According to r2SCAN, a (02-21)-oriented surface of CrB2 (chromium diboride) (R-3m, rhombohedral) has a surface energy σ of 2.82 J m⁻². At the r2SCAN+rVV10 level, the (0001) Ga2 Ge2 N2 Na1 Th2 surface (R-3m, rhombohedral) shows a surface energy σ of 0.56 J m⁻². At the r2SCAN level, the (101) surface of Cu24Al7Sb (Imm2) shows a surface energy σ of 1.43 J m⁻². At the r2SCAN+rVV10 level, the (001) Bi3 Cl1 I1 Li1 O3 S1 surface (P2_1/m, monoclinic) shows a surface energy σ of 0.14 J m⁻². According to r2SCAN, the (110) surface of Ba2PdC4 (I4/mmm) has a surface energy σ of 0.38 J m⁻². At the r2SCAN level, the (101) Ge3 Ni3 Sm1 surface (I4/mmm, tetragonal) (no spin) shows a surface energy σ of 1.26 J m⁻². At the r2SCAN level, the (511) La4 Li1 Ni1 surface (F-43m, cubic) (no spin) shows a surface energy σ of 0.80 J m⁻². At the r2SCAN level, the (112) Ga1 Ge5 Sr10 surface (I422, tetragonal) shows a surface energy σ of 0.58 J m⁻².